* tetragonal Cu2S4TiZn (I-4, no. 82): PBE lowest optical phonon at the zone centre (negative if imaginary) 75.08 cm⁻¹
* GaAl6As5Sb2 (R3m): r2SCAN (remark: doubtful: it includes the strain energy of another functional's geometry) formation energy -0.5 eV/atom
* trigonal Cd3SSeTe (P3m1, no. 156): PBE lattice constant a 4.417 Å, lattice constant c 10.85 Å, density 5.215 g/cm³, mean distance to the nearest neighbour 2.659 Å
* GaS, freestanding sheet: HSE06@PBE ionization energy 6.7 eV